First-principles data

AM05 predicts that Ta3Nb2Ag [P4/mmm] has a volume of 17 Å³ per atom. r²SCAN0 gives RbNa2H3 [Immm, #71] (-0.75% axial strain in the [001] direction) a calculated smallest direct gap of 5.158 eV, an energy relative to the unstrained cell of 0.104 meV/atom and a uniaxial stress, positive in tension of -0.247 GPa. DFT-r2SCAN gives TiNbNi2Zn2 [P-3m1, #164] a formation energy of -0.3 eV per atom. DFT-PBEsol predicts that FrAgCu2Te2 [C2/m] (remark: doubtful) has a mean electronic relative permittivity of 6.157 and a long-wavelength refractive index (mean over directions) of 2.481.